Simulation summary

Q: What does r²SCAN give for Ir2InB2 (Cmmm)?
A: The crystal density is 14.03 g cm⁻³, the energy relative to the most stable decomposition products is 363 meV/atom, the cohesive energy (E_coh) is 5.69 eV atom⁻¹ and the DOS at E_F is 0.27 per eV per atom.

Task: estimate the r²SCAN result for scheelite-type scandium vanadate.
Answer: crystal density 4.25 g cm⁻³, energy relative to the most stable decomposition products 24 meV/atom and cohesive energy (E_coh) 6.46 eV atom⁻¹
Experimentally, ScVO4 (I41/amd) has a density of 3600 kg/m³.

Q: What does r²SCAN give for tau-Ni23B6?
A: The crystal density is 8.51 g cm⁻³, the energy relative to the most stable decomposition products is 29 meV/atom, the cohesive energy (E_coh) is 5.14 eV atom⁻¹ and the DOS at E_F is 0.74 per eV per atom.

Task: estimate the r²SCAN result for Pt3Si (Pm-3m).
Answer: crystal density 17.44 g cm⁻³, energy relative to the most stable decomposition products 293 meV/atom, cohesive energy (E_coh) 5.74 eV atom⁻¹ and DOS at E_F 0.34 per eV per atom
Experiment gives Pt3Si (α, low-temperature, GePt3 type, C2/m) a density of 17.56 g/cm³.

Q: What does r²SCAN give for Sr2Cu4Zn5 (Fmmm)?
A: The crystal density is 6.26 g cm⁻³, the cohesive energy (E_coh) is 2.56 eV atom⁻¹ and the DOS at E_F is 0.439 per eV per atom.

Q: What does r²SCAN give for B1 Cu2 Ga1 Se4 (I-4)?
A: The crystal density is 5.63 g cm⁻³, the energy relative to the most stable decomposition products is 36 meV/atom and the cohesive energy (E_coh) is 3.74 eV atom⁻¹.

Task: estimate the r2SCAN+rVV10 result for Se1 Te1 (P1).
Answer: crystal density 5.69 g cm⁻³, energy relative to the most stable decomposition products 2 meV/atom and cohesive energy (E_coh) 2.62 eV atom⁻¹

Task: estimate the r²SCAN result for B2 Ru2 Th1 (Fddd).
Answer: crystal density 10.19 g cm⁻³, energy relative to the most stable decomposition products -51 meV/atom, cohesive energy (E_coh) 6.82 eV atom⁻¹ and DOS at E_F 0.28 per eV per atom